Simulation summary

formula	system	method	remark	mean bond distance of the stretching bonds [angstrom]	Cartesian IFC between the bonded atoms in the bond direction [eV/Å²]	participation of the named motion in the band [%]
α-cristobalite SiO2(101) with 4.9 single silanols per nm²	band of the Si-C stretch of CH2 bonded to C and Si (mixed with the symmetric Si-O stretch of O bonded to two Si; skeletal bend at Si bonded to C, two Cl and O; one mode per cell) at the reacting site after the step O-H* + Si(nPr)Cl3 → O-Si(nPr)Cl2* + HCl, 1.6 nm² cell	r2SCAN+rVV10	the product may have lower forms	1.841	15.8	40